Calculated properties

According to DFT-r2SCAN, Na_i point defect near the interface of a-Al2O3 on a-InGaZnO4 (1.6 Å into the amorphous InGaZnO4 from interface 1, bonded to 4 O at charge +1) (remark: one site in one model; shallow levels aren't counted) has a stable charge across the gap of amorphous InGaZnO4 of 1 e.

According to HISS, defect complex of W_Ga and F near the interface of amorphous HfO2 on amorphous InGaZnO4 (6.1 Å into the a-InGaZnO4 from interface 1) (remark: one site in one model; shallow levels aren't counted; includes a wider rearrangement of the stack) has a stable charge across the gap of amorphous InGaZnO4 of 2 e.